formula, symmetry, case, theory, remark, result
w-aluminum nitride, -, "potassium incorporated on the aluminum sublattice, q = -2, without phonon-carrier scattering, orientational average", PBEsol (partly with r2SCAN force constants) + T-matrix and Boltzmann transport, the same calculation in r2SCAN missed its lab check on dopants that give free carriers; the defect's scattering is probably a little low, lattice thermal conductivity (LTC) with 1 × 10^17 defects/cm^3 at T = 300 K 311 W/(m K); lattice thermal conductivity (LTC) with 1 × 10^18 defects/cm^3 at T = 300 K 298 W/(m K); phonon thermal conductivity at 300 K and a defect density of 1 × 10¹⁹ cm⁻³ 234 W/(m K); phononic thermal conductivity at 300 K with 1 × 10²⁰ defects per cubic centimeter 111 W/(m K); lattice thermal conductivity at 300 K for a defect concentration of 1 × 10²¹ cm⁻³ 34.1 W/(m K)
bixbyite indium oxide, Ia-3, "magnesium incorporated on the indium sublattice, In(C2) site, q = +1, without phonon-carrier scattering", r2SCAN + T-matrix and Boltzmann transport, this method missed its lab check on dopants that give free carriers; the defect's scattering is probably a little low, lattice thermal conductivity (LTC) with 1 × 10^17 defects/cm^3 at T = 300 K 13.4 W/(m K); lattice thermal conductivity (LTC) with 1 × 10^18 defects/cm^3 at T = 300 K 13.4 W/(m K); phonon thermal conductivity at 300 K and a defect density of 1 × 10¹⁹ cm⁻³ 13.2 W/(m K); phononic thermal conductivity at 300 K with 1 × 10²⁰ defects per cubic centimeter 11.5 W/(m K); lattice thermal conductivity at 300 K for a defect concentration of 1 × 10²¹ cm⁻³ 6.95 W/(m K)
carbon, Fd-3m, "substitutional hydrogen atom, net charge -1, 2 unpaired e⁻, H relaxes away from the ideal site, no scattering by free electrons or holes", r2SCAN + T-matrix and Boltzmann transport, this method missed its lab check on dopants that give free carriers; leaves out scattering by the defect's spin or reorientation, lattice thermal conductivity (LTC) with 1 × 10^17 defects/cm^3 at T = 300 K 2330 W/(m K); lattice thermal conductivity (LTC) with 1 × 10^18 defects/cm^3 at T = 300 K 2230 W/(m K); phonon thermal conductivity at 300 K and a defect density of 1 × 10¹⁹ cm⁻³ 1680 W/(m K); phononic thermal conductivity at 300 K with 1 × 10²⁰ defects per cubic centimeter 768 W/(m K); lattice thermal conductivity at 300 K for a defect concentration of 1 × 10²¹ cm⁻³ 281 W/(m K)
α-Ga2O3, R-3c, "Ge on Ga's site, charge +1, no free-carrier scattering, 1e20 defects/cm³, averaged over directions", r2SCAN + T-matrix and Boltzmann transport, this method missed its lab check on dopants that give free carriers; the defect's scattering is probably a little low, phonon thermal conductivity at 300 K with mean free paths limited to 20 nm by boundary scattering 5.87 W/(m K); phonon thermal conductivity at 300 K with mean free paths limited to 100 nm by boundary scattering 9.13 W/(m K); phonon thermal conductivity at 300 K with mean free paths limited to 1000 nm by boundary scattering 13.5 W/(m K)
3C-silicon carbide, -, "gallium incorporated on the silicon sublattice, q = -1, defect density 1×10²⁰ cm⁻³, without phonon-carrier scattering", PBEsol (partly with r2SCAN force constants) + T-matrix and Boltzmann transport, the same calculation in r2SCAN missed its lab check on dopants that give free carriers; the defect's scattering is probably a little low; may not be converged in the phonon mesh, phonon thermal conductivity at 300 K with mean free paths limited to 20 nm by boundary scattering 30.3 W/(m K); phonon thermal conductivity at 300 K with mean free paths limited to 100 nm by boundary scattering 67.8 W/(m K); phonon thermal conductivity at 300 K with mean free paths limited to 1000 nm by boundary scattering 118 W/(m K)
zinc-blende GeSi, F-43m, "Re on Ge's site, ordered model, charge -1, no free-carrier scattering, 1e20 defects/cm³", r2SCAN + T-matrix and Boltzmann transport, "this method missed its lab check on dopants that give free carriers; the real, disordered material conducts heat much less well", LTC at 300 K with the defect modelled solely by its mass difference ΔM 48.3 W/(m K); κ_lat at 300 K with the defect modeled as a pure force-constant perturbation 91.0 W/(m K)
beta-silicon nitride, -, "antimony incorporated on the silicon sublattice, q = +1, defect density 1×10²⁰ cm⁻³, without phonon-carrier scattering", r2SCAN + T-matrix and Boltzmann transport, this method missed its lab check on dopants that give free carriers; the defect's scattering is probably a little low; may not be converged in the phonon mesh; this method makes the pure crystal's conductivity far too high, "κL (⊥ c, 300 K) 55.9 W/(m K); κph(300 K) along c 102 W/(m K)"
BN, F-43m, "interstitial Li, charge +1, no free-carrier scattering", r2SCAN + T-matrix and Boltzmann transport, this method missed its lab check on dopants that give free carriers; the defect's scattering is probably a little low, lattice thermal conductivity (LTC) with 1 × 10^17 defects/cm^3 at T = 300 K 814 W/(m K); lattice thermal conductivity (LTC) with 1 × 10^18 defects/cm^3 at T = 300 K 811 W/(m K); phonon thermal conductivity at 300 K and a defect density of 1 × 10¹⁹ cm⁻³ 779 W/(m K); phononic thermal conductivity at 300 K with 1 × 10²⁰ defects per cubic centimeter 606 W/(m K); lattice thermal conductivity at 300 K for a defect concentration of 1 × 10²¹ cm⁻³ 321 W/(m K)